Computed values

Compound & Space group & Case & Theory & Total density of states (TDOS) at EF [states/eV per atom] & Average Fermi velocity [10⁵ m/s] \\
\hline
AlNbMo₂ & Fm3̄m, No. 225 & - & PBEsol & 0.872 & 4.203 \\
ZrNbC₂ & R3̄m, No. 166 & uniaxial strain ε = +1.5% along [0001] & optB88-vdW & 0.346 & 6.518 \\